First-principles data

Formula, Space group, Case, Functional, Remark, Result
reaction Mo(cyclo[CCHCHCHCH])(Cp)* → Mo(Cp)* + cyclo[CCHCHCHCH]* on Mo(110), -, -, rev-vdW-DF2, -, "molybdenum-carbon distance in the activated complex (bond being broken) 3.71 angstrom; abs(ν_imag) at the TS, rigid slab 13 cm-1; Bader charge on the adsorbate in the transition state (net) -0.84 e; zero-point vibrational energy correction to the forward reaction barrier 0.05 eV"
"cyclo[CH(SiH)CHCHCHCH](ad) → Cp(ad) + SiH(ad) on Ni2Si(100) (δ phase, Ni-terminated, b < a < c)", -, -, RPBE//rev-vdW-DF2, not checked against measurements, "surface reaction energy ΔE, each adsorbate in its own cell 0.11 eV"
the gas-phase dissociative ionization e⁻ + GeClBr2 → GeClBr⁺ + Br + 2 e⁻, -, -, PBE0-D3(BJ)//ωB97X-D3(BJ), not checked against measurements, thermodynamic threshold energy at 0 K 11.33 eV
Si dangling bond backed by two C and one N near the nitrided SiO2/4H-SiC(11-20) interface, -, d = 0.7 Å into 4H-SiC from interface 1, r²SCAN, one site in one model; shallow levels aren't counted, equilibrium charge state for EF = E_VBM of 4H-SiC 1 e; stable charge q for a Fermi energy at the 4H-SiC conduction-band edge -1 e
amorphous HfO2 with 6.7 OH groups/nm², -, "Cl atom (bonded to 3 F, and to O of the surface) of intact adsorbed ClF3, areal coverage of 0.84 per square nanometer", r²SCAN ΔSCF on r²SCAN+rVV10 geometries, "not checked against measurements; one small patch, and a learned potential made the glass; at best metastable, as a reacted form is lower", initial-state component of the Cl 2p3/2 binding energy shift with respect to Cl coordinated by 3 F atoms in gaseous ClF3 -2.01 eV
HCp adsorbed on the platinum (111) surface, -, -, r²SCAN+rVV10//rev-vdW-DF2, the same calculation in rev-vdW-DF2 missed its lab check on binding energies, "adsorption Gibbs free energy ΔG_ads(T, p) at T = 200 °C and p = 10 Pa, harmonic approximation -1.38 eV; adsorption Gibbs free energy ΔG_ads(T, p) at T = 300 °C and p = 10 Pa, harmonic approximation -1.09 eV; adsorption Gibbs free energy ΔG_ads(T, p) at T = 400 °C and p = 10 Pa, harmonic approximation -0.80 eV"
monoclinic ZrO2, -, "osmium-on-zirconium substitution (OsZr), spin-polarized, total moment 1 μB at charge state -1 and 0 μB at charge state -2", HSE, such energies were too low in their lab check, E_abs for electron photoemission to the conduction band from q = -2 (vertical) 2.00 eV
amorphous SiN:H network in which H makes up 20% of the atoms (Si44N62H26 cell), -, "reaction Si-H + HF → Si-F + H2 of one molecule with one Si-H bond, r(Si–H) = 1.49 Å, one bond selected for low E_product, attacked Si CN = 1 (H) + 3 (N), leaving H CN = 1 (Si)", r²SCAN+rVV10, not checked against measurements; the glass is a bond-switching model, energy of the pre-reaction complex relative to the gas-phase molecule and the bare glass -0.16 eV
bare W(110), -, "reaction HfCp(OMe)3 → C8H13HfO3* + H* (by C-H scission; HfCp(OMe)3 = (cyclopentadienyl)trimethoxohafnium) at a full inhibitor layer of (dimethylamino)trimethylsilane (bound by SiMe3(NMe2) → SiC5H14N* + ½ H2; 2.0 per nm²), 1.48 nm² cell, gas at 10 Pa", transition-state theory on r²SCAN+rVV10, "not checked against measurements; assumes that the H is carried off; the inhibitors move aside, over an unknown barrier; with estimated vibrations", "log₁₀ of the net reaction rate per surface site (s⁻¹) at 150 °C, side reactions ignored -9.2; log₁₀ of the net reaction rate per surface site (s⁻¹) at 250 °C, side reactions ignored -8.9; log₁₀ of the net reaction rate per surface site (s⁻¹) at 350 °C, side reactions ignored -8.6"
dissociation of Ru(acac)2* into Ru(acac)* and acac* on the Ru(0001) surface, -, acac: acetylacetonate, RPBE//rev-vdW-DF2, -, activation energy from the adsorbed reactant 0.49 eV
Ir, Fm-3m, "close-packed A-step edge (square microfacet) on the (111) face, stepped (112) face without reconstruction, monolayer steps, 6.3 Å terrace width, 9-coordinate Ir atom counting bonds up to 3.25 Å", GGA-PBEsol, -, atomic shift from the bulk-truncated position perpendicular to the vicinal plane (positive toward the vacuum) -0.09 angstrom; mean bond-length relaxation (d − d_bulk)/d_bulk -1.5 %; centre of the occupied d band (εd − EF) -3.36 eV
gas-phase reaction Li(allyl) → Li + allyl, -, -, CCSD(T)//PBE0-D3(BJ), not checked against measurements; the program warned about an electronic state, BDE at 298 K 211.8 kJ mol⁻¹
"wz-CoO(0001) with 5.7 bridging OH nm⁻², as a model of the native oxide on cobalt", -, "reaction [C5H7O2]* + Ru(tmm)(CO)3 → [C5H7O2]Ru(tmm)(CO)2* + CO (Ru(tmm)(CO)3 = tricarbonyl(trimethylenemethane)ruthenium) at a full inhibitor layer of acetylacetone (enol) (bound by Hacac + OH* → C5H7O2* + H2O; 2.8 per nm²), less one molecule per cell,, 1.40 nm² supercell, gas pressure 10 Pa", transition-state theory on HSE06-D3(BJ)//r²SCAN+rVV10, not checked against measurements; a higher saddle may lie on the way; other bonds change too; with estimated vibrations, "log₁₀ of the net reaction rate per surface site (s⁻¹) at 150 °C, side reactions ignored -25.7; log₁₀ of the net reaction rate per surface site (s⁻¹) at 250 °C, side reactions ignored -21.0; log₁₀ of the net reaction rate per surface site (s⁻¹) at 350 °C, side reactions ignored -17.8"
Si2N2O glass, -, "reaction Si-N + HF → Si-F + H-N of one molecule with one Si-N bond, lowest value found among bonds of this type", rev-vdW-DF2 on r²SCAN+rVV10 geometries, the same calculation in r2SCAN+rVV10 missed its lab check on reaction energies; a learned potential made the glass; the attacked bond doesn't fully break, reaction energy relative to the gas-phase molecule and the pristine glass (negative = exothermic) -1.26 eV
free pair of neutral manganese and palladium atoms, -, "most stable electronic state found, E = 0 for the dissociated atoms", scalar-relativistic r²SCAN, not checked against measurements, pair potential V(r) at r = 2 Å -1.901 eV
gaseous SiClBr2I⁻, -, "doublet, anion of: dibromochloroiodosilane", ωB97X-D3(BJ), -, Si–Cl separation 2.101 angstrom; shortest center-to-ligand Si-Br distance 2.277 angstrom; longest Si–Br distance from the central atom to a ligand 2.385 angstrom; Si–I separation 2.694 angstrom; Br-Si-Br bond angle 100 deg; Br-Si-Cl bond angle (min.) 99 deg
amorphous In-Zn-O with In:Zn = 1:1, -, "O atom (bonded to 2 In and 1 Zn; 2.74 Å from the defect) at an O vacancy holding two H (charge 0; as two H on metals; the missing O was bonded to 4 In; nearest metals In at 2.1 Å, In at 2.1 Å, In at 2.3 Å, In at 2.5 Å and In at 3.5 Å)", r²SCAN, such values missed their lab check; a learned potential made the glass; includes a lasting rearrangement of the glass, nuclear quadrupole coupling constant C_Q of ¹⁷O 5.37 MHz; electric-field-gradient (EFG) asymmetry η 0.25
"AlN (wurtzite), La content 8.33% of cation sites", -, "(0001) film, εxx = εyy = +2%, single SQS cell (Al44La4N48)", r²SCAN, not checked against measurements, "low-frequency dielectric constant for E ⊥ c, clamped cell 9.89; clamped static relative permittivity along the c axis 11.80"
a-In–Ga–Zn–O with cation ratio In:Ga:Zn = 1:1:2, -, "Zn atom (bonded to 4 O; 3.98 Å from the defect) at an O vacancy holding one H (charge +1; as H on metal; the missing O was bonded to 1 In, 1 Ga and 2 Zn; nearest metals Zn at 2.0 Å, Zn at 2.0 Å, In at 2.2 Å, Ga at 2.5 Å and Zn at 3.4 Å)", r²SCAN, "not checked against measurements; a learned potential made the glass; without the cell's charged background, about 0.2 eV higher per unit of positive charge; with the core hole its sign may differ", Zn 1s BE shift (initial state only) vs. mean Zn BE of the defect-free film -0.04 eV; initial-state ΔBE(Zn 1s) vs. the same atom without the defect 0.04 eV
CuAu-I ordered InGaAs2, P-4m2, "vacancy of Ga next to interstitial H, an ordered alloy, in its lowest form at each charge", r²SCAN, not checked against measurements, transition level ε(-1/0) measured from the VBM 0.00 eV; pressure coefficient of the (0/-1) charge transition level with respect to the valence band edge -1 meV/GPa; pressure derivative of the (0/-1) level depth below the conduction-band minimum 97 meV/GPa
elementary step *CHNH → *HCN + *H over Sc/Si-terminated ScSi(010) (lattice parameters ordered c < a < b), -, -, harmonic transition-state theory on rev-vdW-DF2, this method missed its lab check on barriers, "log10(kf/s⁻¹) at 200 °C -0.8; log10(kf/s⁻¹) at 300 °C 1.7; log10(kf/s⁻¹) at 400 °C 3.4; common logarithm of the rate constant of the back reaction in s⁻¹ per site, at 300 °C and unit coverages 0.6"
gaseous CuCl(C2H4), -, -, PBE0-D3(BJ), -, total dipole moment 5.90 D; ε_HOMO -7.40 eV; calculated H-L gap 5.39 eV; E_ZPE 143.8 kJ mol⁻¹; standard entropy S° at 298 K 315 J/(mol K); harmonic frequency of the mode with the highest IR intensity 333 cm-1
free pair of neutral yttrium and platinum atoms, -, "most stable electronic state found, E = 0 for the dissociated atoms", scalar-relativistic CCSD(T), "not checked against measurements; lacks spin-orbit coupling, which matters here", pair potential V(r) at r = 1.8 Å -0.218 eV; pair potential V(r) at r = 2 Å -3.961 eV
"AlN:Mg,O (rock salt, Mg cation fraction 8.33%, O anion fraction 8.33%)", -, "stress-free, Al44Mg4N44O4 SQS supercell, one configuration", GGA-PBEsol, the same calculation in r2SCAN+rVV10 missed its lab check, relative energy (wurtzite phase = 0) 168.8 meV per formula unit
organosilicate glass (SiCOH) with CH2 as a quarter of its bridges (modelled as Si32C16O48H32), -, "reaction Si-C + H2 → Si-H + H-C of one molecule with one Si-C bond, at one 1.88 Å bond picked as typical, with the attacked Si bonded to 2 O and 2 C, and the leaving C to 2 H and 2 Si at angles of 107°, 108° and 118° to the bond", rev-vdW-DF2 on r²SCAN+rVV10 geometries, "barely checked against measurements; the glass is a bond-switching model; other bonds change too; probably about 0.2 eV too low, to judge by coupled cluster on molecules", energy of the activated complex relative to the free gas and the bare glass 2.93 eV; E_act with respect to the molecule's most favorable state next to the bond 3.03 eV
polar orthorhombic (Pca21) HfO2 with Y on 6.25% of the cation sites and F on 3.12% of the anion sites, -, "zero pressure, single Hf30Y2O62F2 SQS realization, lowest switching path found with all atoms free to move independently, 32 f.u.", GGA-PBEsol, not checked against measurements, ΔEsw (switching barrier) 48.9 meV per formula unit
wurtzite Al0.67Sc0.33N(0001) film sandwiched between two Al(111) electrodes under short-circuit boundary conditions, -, "8 cation planes thick, ordered alloy with zigzag chains of the rarer cation, fcc Al strained to fit the film, abrupt single-domain model, with 1/3 N removed and 1/3 O added for each outermost cation at its top interface, at the top electrode", LDA on r²SCAN+rVV10 geometries, the same calculation in r2SCAN+rVV10 missed its lab check; an electrode reconstructed; a band edge may be pinned at the Fermi level; includes any change in the interface's bonding, n-type Schottky barrier for P away from the electrode relative to P toward it 0.37 eV
loss of H⁺ from [Pd(NH2OH)(H2O)3]²⁺ to form [Pd(NH2OH)(OH)(H2O)2]⁺ in aqueous solution, -, "ligand, in any protonation state: hydroxylamine", ωB97M-V/C-PCM//B3LYP-D4 with no outer waters and a literature proton hydration energy, the same calculation in ωB97M-V/SMD missed its lab check, −log Ka at 25 °C -8.0
"ZnO (wurtzite), Mg content 66.7% of cation sites", -, "(0001) film, equibiaxial strain -1%, one SQS realization (Mg32Zn16O48), single polarization domain", r²SCAN, not checked against measurements, "piezoelectric tensor element e33 1.40 C/m2; piezoelectric tensor element e31 -0.68 C/m2; piezoelectric tensor element e15 -0.48 C/m2; piezoelectric stress constant e31,f of a clamped thin film -1.41 C/m2"
amorphous InGaZnO4 with an amorphous HfO2 overlayer, -, O atom (bonded to 3 In at 2.08 to 2.29 Å; 2.6 Å from the defect's centre; 4.2 Å into the amorphous InGaZnO4 from the interface) at an O vacancy (charge 0; 5.2 Å into the amorphous InGaZnO4 from the interface) in a stack, PBEsol ΔSCF on HSE06 geometries, atoms' shifts narrowly missed their lab check; one small model of the interface, O 1s core-level shift with respect to the mean binding energy in the interior of a-InGaZnO4 without the defect -0.64 eV; O 1s initial-state shift with respect to the average binding energy in the interior of the amorphous InGaZnO4 without the defect -0.22 eV; final-state contribution to the O 1s core-level shift relative to the mean line inside defect-free amorphous InGaZnO4 -0.42 eV
an isolated pair of neutral Ar and Tc atoms, -, "lowest electronic state found, classical scattering by the repulsive part of the potential, by centre-of-mass energy", scalar-relativistic CCSD(T), not checked against measurements, elastic momentum-transfer cross section Qm at 100 eV 3.99 Å²; elastic momentum-transfer cross section Qm at 300 eV 2.43 Å²; elastic momentum-transfer cross section Qm at 1000 eV 1.27 Å²; elastic momentum-transfer cross section Qm at 3000 eV 0.614 Å²
gas-phase reaction Co(iPr-amd)2 → Co(iPr-amd)(CH3) + CH3CH(CH3)NC(CH3)NCHCH3, -, "iPr-amd: N,N'-diisopropylacetamidinate", PBE0-D3(BJ), not checked against measurements, reaction enthalpy ΔrH at T = 298 K 249.2 kJ mol⁻¹; reaction entropy at 298 K and 1 bar 222 J/(mol K)